Simulation summary

formula  symmetry  theory  cell volume per atom [A^3/atom]
CuZn₄O₅  I4̄  r2SCAN+U+rVV10  11.5
Co₄IrPt  P4/mmm  DFT-r2SCAN  12.5
Te₃Se₃  R3  r2SCAN+rVV10  30.4
AuSi  Pmma  DFT-r2SCAN  19.1
Ta2O3  R-3  DFT-r2SCAN  13.6
Li₃BaYMg₂Sb₄  P2₁/m  DFT-r2SCAN  26.7
AgHg₂AlTe₄  I4̄2m  DFT-HSE06  33.0
Ti2TaSb  P42/mmc  DFT-r2SCAN  18.0